DFT results

HSE06+D3 predicts that HfWO5 (P-1, triclinic) has a formation enthalpy of -2.72 eV/atom.
r2SCAN predicts that Ag3Fe3Ga2O3F12 (R32, rhombohedral) has a net magnetization of 0.00 μB per atom.
r2SCAN+U predicts that CuCrTiO4 (Cm, monoclinic) has a crystallographic density D_x of 4.94 g/cm³ and a signed distance to the hull of all other phases (positive above) of 64 meV atom⁻¹.
r2SCAN+rVV10 gives IrO3F (P-1, triclinic) a highest magnetic moment on any atom of 1.14 μ_B, a magnetization of 0.00 T, a modulus of the electron spin polarization P(E_F) of 0.00 % and an energy gain of the FM state over the most stable alternative spin configuration of -22 meV per magnetic atom.
r2SCAN predicts that BaYCuO3 (C2/c, monoclinic) has a crystallographic density D_x of 5.27 g/cm³, a signed distance to the hull of all other phases (positive above) of 58 meV atom⁻¹ and an atomisation energy per atom of 5.75 eV/atom.
r2SCAN+rVV10 gives HfGe4Bi5 (P2/m, monoclinic) a crystallographic density D_x of 8.80 g/cm³, a signed distance to the hull of all other phases (positive above) of 155 meV atom⁻¹, an atomisation energy per atom of 3.57 eV/atom and a DOS at the Fermi level of 0.20 per eV per atom.
r2SCAN gives Ge3WN6 (P3m1, trigonal) a formation enthalpy of -0.15 eV/atom.
PBEsol predicts that a (10-10)-oriented surface of Nd3Tb3CrSbTe (P-6, hexagonal) has a surface energy of 0.91 J/m2.
r2SCAN+rVV10 predicts that YBiIn2O6 (P3) has a net magnetization of 0.00 μB per atom.
r2SCAN+rVV10 gives Ge3S5 (P21/c, monoclinic) a calculated E_gap of 2.21 eV.
r2SCAN+U predicts that Cu2NiO3 (P-1) has a highest magnetic moment on any atom of 1.66 μ_B, a magnetization of 0.00 T and an energy gain of the FM state over the most stable alternative spin configuration of -41 meV per magnetic atom.
r2SCAN gives Sc2B3 (I4/mmm, tetragonal) a net magnetization of 0.00 μB per atom.
r2SCAN predicts that Ba8MgCr2TiRu4O24 (P4/mmm, tetragonal) has a formation enthalpy of -2.48 eV/atom.
PBEsol with ACBN0's U's gives KLaReTcO6 (C2/m) an average ACBN0 Hubbard U on the p orbitals of the most electronegative anion of 7.1 eV.
r2SCAN predicts that FeInO3 (Pna21, orthorhombic) has a formation enthalpy of -1.70 eV/atom.
r2SCAN gives ZnCr4N3 (Cmcm, orthorhombic) a crystallographic density D_x of 6.32 g/cm³, an atomisation energy per atom of 4.34 eV/atom and a DOS at the Fermi level of 0.255 per eV per atom.